Relaxed structures from a DFT study of a free-standing (001) film of 6 cation layers cut from monoclinic (P21/c) ZrO2; 2×1 cell, bare, doped with 1 Mg for Zr and 1 O vacancy per 54 Å² cell

They can include metastable forms, forms that only their symmetry keeps from distorting, and reference structures, such as a clean host or a free molecule. Many lattices were held, and may come from another functional. Learned potentials proposed many of the starting structures, and made any amorphous part.

A film (1 Mg, 47 O and 23 Zr atoms), relaxed in r2SCAN+rVV10:
71
Lattice="10.2594 0 0 0 5.2336 0 0 0 29.3" pbc="T T F"
O 9.239 1.48 6.981
O 6.876 4.333 7.014
O 4.012 4.369 7.043
O 1.051 4.083 7.192
Zr 8.045 0.337 8
Zr 5.491 3.384 7.988
Zr 0.089 2.676 8.129
Zr 2.549 4.857 8.262
O 1.635 1.48 8.628
O 6.694 1.749 8.572
O 8.982 3.987 9.127
O 3.894 3.608 9.443
O 3.856 0.939 9.579
O 9.124 1.339 9.658
O 6.356 4.095 9.749
O 1.246 3.831 9.856
Zr 2.615 2.294 10.495
Zr 7.599 2.494 10.465
Zr 9.993 4.999 10.83
Zr 4.812 4.981 10.905
O 6.367 1.149 11.317
O 1.247 1.049 11.362
O 8.431 3.91 11.788
O 3.278 3.854 11.938
O 3.691 1.276 12.192
O 8.803 1.312 12.194
O 0.557 4.146 12.622
O 5.757 4.101 12.604
Zr 2.133 0.181 13.15
Zr 7.283 0.224 13.114
Zr 4.396 2.823 13.532
Zr 9.547 2.8 13.497
O 5.994 1.547 13.973
O 0.876 1.552 13.99
O 8.005 3.934 14.449
O 2.85 3.937 14.535
O 3.27 1.28 14.819
O 8.395 1.272 14.809
O 0.12 3.609 15.323
O 5.265 3.666 15.298
Zr 1.717 2.359 15.811
Zr 6.852 2.393 15.752
Zr 9.127 4.987 16.143
Zr 3.981 5.003 16.175
O 0.469 0.977 16.628
O 5.554 1.071 16.633
O 7.564 3.896 17.084
O 2.446 3.895 17.151
O 7.955 1.331 17.449
O 2.843 1.313 17.49
O 9.963 4.145 17.945
O 4.837 4.195 17.974
Zr 1.355 0.098 18.441
Zr 6.374 0.29 18.428
Zr 8.635 2.853 18.75
Zr 3.549 2.858 18.897
O 10.193 1.424 19.257
O 5.044 1.468 19.425
O 1.894 3.758 19.707
O 7.239 4.095 19.657
O 2.419 1.195 20.177
O 7.549 1.452 20.161
O 9.595 3.631 20.596
O 4.432 3.765 20.624
Mg 4.085 0.4 20.945
Zr 0.758 2.211 20.873
Zr 6.068 2.716 21.211
Zr 8.414 5.11 21.283
O 9.96 1.001 22.017
O 5.237 1.328 22.171
O 7.242 3.977 22.319

A film (1 Mg, 47 O and 23 Zr atoms), relaxed in r2SCAN+rVV10:
71
Lattice="10.2594 0 0 0 5.2336 0 0 0 29.4" pbc="T T F"
O 9.225 1.512 7.009
O 3.991 4.388 7.09
O 6.852 4.356 7.064
O 1.024 4.125 7.238
Zr 8.036 0.365 8.028
Zr 5.47 3.405 8.04
Zr 0.074 2.703 8.165
Zr 2.53 4.888 8.306
O 6.682 1.77 8.606
O 1.629 1.518 8.656
O 8.957 4.007 9.168
O 3.87 3.641 9.491
O 3.841 0.97 9.626
O 9.116 1.359 9.681
O 6.328 4.103 9.808
O 1.221 3.855 9.9
Zr 2.596 2.323 10.539
Zr 7.591 2.513 10.499
Zr 9.971 5.027 10.87
Zr 4.787 5.006 10.954
O 1.234 1.065 11.388
O 6.348 1.172 11.351
O 8.399 3.941 11.832
O 3.247 3.882 11.987
O 3.67 1.309 12.241
O 8.784 1.349 12.205
O 0.52 4.191 12.675
O 5.713 4.15 12.677
Zr 7.261 0.258 13.14
Zr 2.112 0.209 13.194
Zr 9.516 2.828 13.533
Zr 4.36 2.852 13.589
O 0.867 1.605 13.997
O 5.976 1.595 14.001
O 7.961 3.963 14.496
O 2.809 3.963 14.589
O 8.377 1.296 14.799
O 3.245 1.295 14.875
O 0.063 3.604 15.379
O 5.207 3.667 15.387
Zr 1.686 2.383 15.849
Zr 6.832 2.424 15.769
Zr 9.099 5.035 16.166
Zr 3.926 5.016 16.253
O 0.476 0.96 16.611
O 5.53 1.068 16.649
O 7.5 3.961 17.142
O 2.386 3.897 17.211
O 7.951 1.4 17.389
O 2.806 1.322 17.555
O 9.898 4.239 17.992
O 4.745 4.237 18.112
Zr 6.384 0.313 18.406
Zr 1.313 0.112 18.503
Zr 8.588 2.912 18.772
Zr 3.47 2.826 18.975
O 10.217 1.564 19.186
O 4.997 1.444 19.423
O 7.08 4.067 19.74
O 1.835 3.778 19.776
O 7.565 1.43 19.975
O 2.377 1.194 20.289
O 9.459 3.687 20.637
O 4.334 3.557 20.827
Mg 4.16 0.264 20.89
Zr 0.621 2.244 20.898
Zr 6.105 2.603 21.147
Zr 8.099 5.115 21.41
O 5.872 0.806 21.892
O 9.728 1.011 21.953
O 7.258 3.634 22.391

A film (1 Mg, 47 O and 23 Zr atoms), relaxed in r2SCAN+rVV10:
71
Lattice="10.2594 0 0 0 5.2336 0 0 0 29.3" pbc="T T F"
O 9.189 1.47 7.001
O 6.831 4.32 7.035
O 3.97 4.367 7.07
O 1.012 4.064 7.208
Zr 7.995 0.329 8.021
Zr 5.444 3.376 8.011
Zr 0.043 2.665 8.148
Zr 2.501 4.843 8.288
O 6.637 1.735 8.6
O 1.58 1.46 8.656
O 8.937 3.981 9.141
O 3.846 3.589 9.467
O 3.8 0.922 9.618
O 9.069 1.333 9.679
O 6.308 4.086 9.773
O 1.201 3.818 9.869
Zr 2.561 2.28 10.527
Zr 7.541 2.477 10.49
Zr 9.945 4.985 10.841
Zr 4.759 4.96 10.933
O 1.192 1.037 11.391
O 6.306 1.139 11.357
O 8.389 3.888 11.802
O 3.237 3.827 11.962
O 3.634 1.246 12.237
O 8.75 1.283 12.212
O 0.527 4.104 12.601
O 5.719 4.066 12.622
Zr 7.23 0.204 13.139
Zr 2.078 0.149 13.181
Zr 9.508 2.781 13.494
Zr 4.359 2.797 13.561
O 0.824 1.517 14.018
O 5.928 1.498 14.032
O 7.971 3.908 14.454
O 2.828 3.916 14.556
O 8.338 1.253 14.825
O 3.217 1.262 14.881
O 0.126 3.652 15.253
O 5.238 3.65 15.319
Zr 1.666 2.364 15.829
Zr 6.802 2.351 15.809
Zr 9.074 4.946 16.116
Zr 3.967 4.984 16.213
O 0.35 1.034 16.648
O 5.52 1.043 16.725
O 7.56 3.866 17.08
O 2.432 3.877 17.166
O 7.937 1.247 17.473
O 2.742 1.339 17.564
O 10.035 3.978 17.835
O 4.873 4.104 17.969
Zr 1.196 0.127 18.414
Zr 6.444 0.137 18.459
Zr 8.794 2.697 18.805
Zr 3.479 2.912 18.896
O 10.072 1.147 19.426
O 4.93 1.339 19.455
O 7.291 3.865 19.624
O 2.387 4.414 19.756
O 7.475 1.251 20.184
O 2.434 1.767 20.411
O 9.771 3.521 20.498
O 4.69 3.807 20.637
Zr 3.874 0.412 20.916
Mg 0.59 2.021 21.082
Zr 6.253 2.654 21.219
Zr 8.653 5 21.262
O 9.887 0.818 22.222
O 5.063 1.32 22.17
O 7.359 3.83 22.299

A film (1 Mg, 47 O and 23 Zr atoms), relaxed in r2SCAN+rVV10:
71
Lattice="10.2594 0 0 0 5.2336 0 0 0 29.3" pbc="T T F"
O 9.154 1.453 7.006
O 6.81 4.312 7.015
O 3.945 4.361 7.06
O 0.999 4.028 7.194
Zr 7.955 0.318 8.027
Zr 5.421 3.372 7.993
Zr 0.01 2.651 8.145
Zr 2.473 4.825 8.28
O 6.598 1.73 8.606
O 1.529 1.429 8.675
O 8.923 3.982 9.126
O 3.827 3.569 9.458
O 3.768 0.901 9.603
O 9.027 1.332 9.688
O 6.294 4.099 9.742
O 1.187 3.813 9.858
Zr 2.538 2.262 10.519
Zr 7.496 2.47 10.495
Zr 9.929 4.978 10.827
Zr 4.736 4.944 10.923
O 1.153 1.051 11.416
O 6.274 1.123 11.371
O 8.388 3.875 11.779
O 3.225 3.811 11.962
O 3.614 1.227 12.213
O 8.715 1.262 12.222
O 5.737 3.989 12.56
O 0.529 4.071 12.568
Zr 7.21 0.158 13.135
Zr 2.06 0.138 13.174
Zr 9.506 2.762 13.473
Zr 4.35 2.779 13.555
O 5.861 1.384 14.083
O 0.774 1.459 14.068
O 7.974 3.866 14.418
O 2.845 3.934 14.557
O 8.316 1.203 14.837
O 3.198 1.298 14.823
O 0.161 3.684 15.194
O 5.289 3.675 15.262
Zr 6.794 2.294 15.801
Zr 1.637 2.357 15.821
Zr 9.074 4.903 16.123
Zr 4.003 5.025 16.18
O 0.282 1.07 16.755
O 5.345 1.334 16.916
O 7.771 3.6 17.005
O 2.568 3.798 17.183
O 2.736 1.195 17.376
O 7.839 1.06 17.515
O 10.169 3.87 17.76
O 5.012 4.228 17.861
Mg 4.069 2.536 18.017
Zr 1.324 0.017 18.303
Zr 8.834 2.6 18.635
Zr 6.238 0.255 18.739
O 10.126 1.091 19.396
O 7.62 4.052 19.513
O 4.982 1.786 19.598
O 2.267 0.447 20.077
O 7.634 1.461 20.217
O 10.141 3.576 20.388
O 5.262 4.567 20.596
Zr 0.997 1.973 21.032
Zr 8.883 5.099 21.031
Zr 4.064 0.921 21.19
Zr 6.453 3.002 21.159
O 2.74 2.347 21.806
O 10.116 0.925 22.172
O 7.761 4.028 22.206
O 5.442 1.784 22.294

A film (1 Mg, 47 O and 23 Zr atoms), relaxed in r2SCAN+rVV10:
71
Lattice="10.2594 0 0 0 5.2336 0 0 0 29.4" pbc="T T F"
O 9.205 1.486 7.02
O 6.844 4.335 7.06
O 3.984 4.377 7.089
O 1.022 4.086 7.229
Zr 8.012 0.344 8.041
Zr 5.458 3.388 8.036
Zr 0.06 2.681 8.167
Zr 2.517 4.861 8.305
O 6.657 1.75 8.621
O 1.604 1.483 8.666
O 8.949 3.992 9.165
O 3.86 3.61 9.486
O 3.82 0.94 9.636
O 9.089 1.344 9.697
O 6.321 4.095 9.802
O 1.213 3.834 9.89
Zr 2.58 2.298 10.543
Zr 7.564 2.491 10.512
Zr 9.959 5 10.864
Zr 4.776 4.98 10.955
O 1.209 1.052 11.398
O 6.327 1.154 11.376
O 8.395 3.913 11.83
O 3.247 3.851 11.978
O 8.767 1.31 12.232
O 3.649 1.276 12.256
O 0.531 4.136 12.635
O 5.721 4.101 12.662
Zr 2.089 0.18 13.198
Zr 7.251 0.223 13.161
Zr 9.522 2.801 13.527
Zr 4.356 2.831 13.585
O 5.944 1.535 14.042
O 0.847 1.552 14.028
O 7.977 3.925 14.489
O 2.838 3.959 14.57
O 8.351 1.27 14.842
O 3.235 1.292 14.904
O 0.133 3.662 15.302
O 5.229 3.663 15.367
Zr 6.806 2.382 15.79
Zr 1.678 2.366 15.888
Zr 3.93 5.026 16.233
Zr 9.144 4.988 16.159
O 5.565 1.024 16.731
O 0.36 1.064 16.655
O 7.552 3.889 17.126
O 2.441 3.904 17.167
O 7.956 1.286 17.486
O 2.801 1.383 17.602
O 9.995 4.034 17.927
O 4.866 4.113 18.028
Mg 1.269 0.079 18.234
Zr 6.471 0.119 18.404
Zr 8.815 2.735 18.709
Zr 3.425 2.952 18.861
O 10.254 1.279 19.372
O 4.982 1.338 19.466
O 7.319 3.846 19.696
O 2.359 4.47 19.756
O 7.521 1.184 20.215
O 2.555 1.863 20.708
O 9.713 3.511 20.667
O 4.671 3.698 20.676
Zr 3.891 0.307 20.803
Zr 0.593 1.95 21.062
Zr 6.174 2.503 21.19
Zr 8.402 4.872 21.325
O 5.14 1.114 22.149
O 9.842 0.738 22.22
O 7.271 3.691 22.38

A film (1 Mg, 47 O and 23 Zr atoms), relaxed in r2SCAN+rVV10:
71
Lattice="10.2594 0 0 0 5.2336 0 0 0 29.4" pbc="T T F"
O 9.21 1.477 7.001
O 6.856 4.332 7.025
O 3.992 4.377 7.057
O 1.032 4.074 7.204
Zr 8.015 0.337 8.02
Zr 5.468 3.387 7.999
Zr 0.065 2.674 8.145
Zr 2.526 4.854 8.276
O 1.605 1.473 8.646
O 6.665 1.751 8.594
O 8.959 3.987 9.142
O 3.872 3.603 9.451
O 3.828 0.936 9.599
O 9.095 1.341 9.677
O 6.335 4.105 9.757
O 1.223 3.83 9.868
Zr 2.59 2.293 10.513
Zr 7.574 2.497 10.483
Zr 9.974 5 10.842
Zr 4.786 4.976 10.916
O 6.335 1.157 11.345
O 1.222 1.051 11.38
O 8.411 3.913 11.803
O 3.261 3.848 11.939
O 3.664 1.268 12.218
O 8.775 1.313 12.211
O 0.541 4.14 12.624
O 5.743 4.087 12.606
Zr 7.253 0.225 13.124
Zr 2.109 0.177 13.176
Zr 4.376 2.819 13.539
Zr 9.534 2.801 13.507
O 5.956 1.526 14.017
O 0.857 1.554 14.005
O 2.854 3.927 14.517
O 7.978 3.931 14.466
O 8.357 1.27 14.817
O 3.247 1.278 14.865
O 0.108 3.645 15.308
O 5.265 3.681 15.299
Zr 1.708 2.381 15.84
Zr 6.824 2.395 15.773
Zr 9.09 4.986 16.124
Zr 3.983 5 16.205
O 0.356 1.048 16.623
O 5.549 1.092 16.703
O 2.379 3.977 17.045
O 7.564 3.888 17.125
O 7.968 1.305 17.467
O 2.753 1.407 17.577
O 9.974 4.065 17.945
O 4.859 4.186 17.971
Zr 1.34 0.073 18.303
Zr 6.364 0.178 18.407
Zr 8.709 2.752 18.76
Mg 3.624 2.927 18.826
O 0.081 1.397 19.43
O 4.895 1.324 19.51
O 7.229 3.896 19.699
O 2.385 4.413 19.748
O 7.545 1.265 20.111
O 9.66 3.632 20.691
Zr 3.879 0.255 20.919
O 4.555 3.613 20.874
Zr 6.127 2.493 21.197
Zr 0.513 2.02 21.258
Zr 8.262 4.909 21.36
O 2.38 1.501 21.47
O 5.391 0.915 22.103
O 9.591 0.882 22.274
O 7.254 3.63 22.399

A film (1 Mg, 47 O and 23 Zr atoms), relaxed in r2SCAN+rVV10:
71
Lattice="10.2594 0 0 0 5.2336 0 0 0 29.2" pbc="T T F"
O 9.112 1.616 6.995
O 3.929 4.488 7.025
O 6.773 4.482 7.047
O 0.97 4.182 7.157
Zr 7.929 0.487 8.038
Zr 5.392 3.522 8.017
Zr 10.24 2.817 8.118
Zr 2.46 4.972 8.235
O 1.504 1.583 8.63
O 6.579 1.895 8.636
O 8.883 4.124 9.124
O 3.792 3.727 9.418
O 3.751 1.051 9.564
O 9.012 1.478 9.69
O 1.144 3.963 9.809
O 6.258 4.267 9.801
Zr 2.479 2.406 10.45
Zr 7.509 2.645 10.519
Zr 9.901 5.118 10.823
Zr 4.716 5.135 10.924
O 1.116 1.188 11.402
O 6.166 1.439 11.45
O 8.309 4.106 11.788
O 3.196 3.95 11.853
O 3.529 1.366 12.128
O 8.655 1.508 12.227
O 0.515 4.183 12.519
O 5.583 4.418 12.796
Zr 2.012 0.268 13.174
Zr 7.182 0.472 13.238
Zr 4.276 2.843 13.379
Zr 9.456 2.967 13.527
O 0.72 1.588 14.084
O 5.926 1.941 14.199
O 8.056 4.215 14.404
O 3.067 4.066 14.47
O 3.178 1.463 14.656
O 8.329 1.467 14.901
O 0.299 3.948 15.131
Zr 1.738 2.544 15.755
Mg 3.845 0.06 15.99
Zr 6.711 2.223 16.143
Zr 9.164 5.092 16.106
O 5.672 0.547 16.568
O 0.277 1.391 16.887
O 7.93 3.715 16.968
O 2.667 3.972 17.031
O 2.85 1.378 17.197
O 5.361 3.328 17.336
O 7.928 1.101 17.553
O 0.045 4.033 17.746
Zr 1.541 0.124 18.285
Zr 6.426 4.963 18.395
Zr 9.247 2.51 18.537
Zr 3.719 2.795 18.541
O 5.002 1.18 19.188
O 7.645 3.469 19.403
O 10.193 0.798 19.543
O 2.572 4.17 19.571
O 2.442 1.543 19.74
O 5.076 3.853 19.995
O 7.402 0.733 20.138
O 10.043 3.233 20.468
Zr 3.777 0.248 20.81
Zr 6.306 2.337 20.842
Zr 8.626 4.607 21.081
Zr 0.797 1.562 21.253
O 5.041 1.304 21.904
O 2.267 0.487 22.058
O 7.39 3.459 22.062
O 9.635 0.651 22.205

A film (1 Mg, 47 O and 23 Zr atoms), relaxed in r2SCAN+rVV10:
71
Lattice="10.2594 0 0 0 5.2336 0 0 0 29.3" pbc="T T F"
O 0.379 2.995 6.995
O 8.309 0.69 7.198
O 3.25 2.849 7.209
O 5.974 3.737 7.42
Zr 1.773 3.919 7.979
Zr 9.607 1.789 8.155
Zr 7.215 4.829 8.419
Zr 4.718 2.677 8.523
O 0.678 0.315 8.71
O 8.427 3.262 9.1
O 5.991 1.084 9.182
O 3.328 3.948 9.54
O 0.835 3.082 9.673
O 3.48 1.368 9.764
O 8.613 0.754 9.881
O 5.935 3.653 10.194
Zr 10.113 4.749 10.631
Zr 4.566 0.007 10.809
Zr 7.472 2.23 10.782
Zr 2.392 2.528 11.03
O 1.08 0.865 11.536
O 8.631 3.76 11.699
O 6.167 0.83 11.808
O 3.598 3.913 12.089
O 3.469 1.263 12.34
O 0.937 3.677 12.345
O 8.561 1.397 12.447
Zr 2.055 0.081 13.361
Zr 9.558 2.875 13.471
Mg 4.251 2.709 13.584
Zr 7.063 0.564 13.658
O 6.045 2.227 14.127
O 0.697 1.435 14.308
O 8.349 4.271 14.381
O 3.131 4 14.641
O 3.184 1.375 14.809
O 5.75 4.652 14.853
O 8.366 1.692 15.018
O 0.541 4.064 15.009
Zr 1.909 2.678 15.807
Zr 6.87 3.034 15.9
Zr 9.549 0.187 15.967
Zr 4.253 0.125 16.078
O 5.699 1.5 16.686
O 7.882 4.668 16.828
O 0.444 1.678 17.01
O 2.753 4.209 17.15
O 3.072 1.612 17.345
O 5.387 4.205 17.538
O 7.996 2.003 17.562
O 0.115 4.377 17.761
Zr 6.78 0.512 18.331
Zr 1.667 0.453 18.413
Zr 9.369 2.885 18.745
Zr 3.917 3.194 18.721
O 5.228 1.643 19.351
O 7.831 4.143 19.419
O 0.145 1.207 19.677
O 2.726 4.569 19.703
O 2.622 1.927 19.844
O 7.796 1.45 20.1
O 5.086 4.159 20.337
O 10.216 3.678 20.618
Zr 4.024 0.671 20.951
Zr 6.51 2.848 20.983
Zr 8.85 5.146 21.119
Zr 1.057 2.036 21.38
O 5.431 1.588 22.01
O 7.603 4.034 22.124
O 2.55 1.031 22.226
O 9.896 1.108 22.305

A film (1 Mg, 47 O and 23 Zr atoms), relaxed in r2SCAN+rVV10:
71
Lattice="10.2594 0 0 0 5.2336 0 0 0 29.4" pbc="T T F"
O 6.015 5.048 7.004
O 8.399 2.047 7.194
O 3.247 0.277 7.345
O 0.41 4.374 7.356
Zr 4.572 4.151 7.984
Zr 7.044 1.025 8.152
Zr 9.465 3.231 8.365
Zr 1.687 0.14 8.522
O 5.787 2.564 8.683
O 8.125 4.677 9.106
O 2.843 3.782 9.24
O 0.399 1.738 9.266
O 5.462 5 9.662
O 8.089 2.013 9.911
O 0.379 4.308 10.009
O 2.785 1.228 10.158
Zr 6.699 3.448 10.511
Zr 9.32 0.565 10.811
Zr 1.696 2.893 10.813
Zr 4.23 0.463 11.243
O 5.481 2.09 11.503
O 8.15 4.343 11.692
O 3.144 4.013 11.942
O 0.677 1.29 11.982
O 5.729 4.492 12.304
O 8.438 1.472 12.518
O 0.661 3.796 12.508
O 3.385 1.323 12.997
Zr 4.735 2.927 13.337
Zr 7.335 0.01 13.495
Zr 1.876 5.054 13.531
Zr 9.903 2.438 13.635
O 5.99 1.507 14.208
O 8.548 3.852 14.377
O 3.427 4.124 14.538
O 0.952 1.237 14.68
O 5.951 3.933 14.879
O 8.518 1.189 15.055
O 0.77 3.858 15.101
Zr 7.043 2.393 15.945
Zr 9.635 4.98 16.131
Zr 4.509 4.808 16.201
Mg 1.658 2.442 16.27
O 5.968 0.871 16.779
O 8.085 3.942 16.895
O 3.255 1.024 17.141
O 3.027 3.644 17.166
O 0.563 1.094 17.28
O 5.596 3.58 17.514
O 8.269 1.217 17.632
O 0.388 3.691 17.791
Zr 7.014 5.037 18.447
Zr 1.918 5.062 18.361
Zr 4.108 2.553 18.685
Zr 9.649 2.164 18.813
O 5.453 1.011 19.345
O 8.085 3.453 19.457
O 2.963 3.912 19.701
O 0.381 0.447 19.783
O 2.846 1.266 19.78
O 8.014 0.758 20.185
O 5.38 3.563 20.247
O 0.183 2.951 20.681
Zr 4.262 0.017 20.908
Zr 6.734 2.207 20.991
Zr 9.104 4.458 21.178
Zr 1.277 1.31 21.424
O 5.612 0.979 22.005
O 2.803 0.331 22.204
O 7.812 3.369 22.161
O 10.135 0.399 22.396
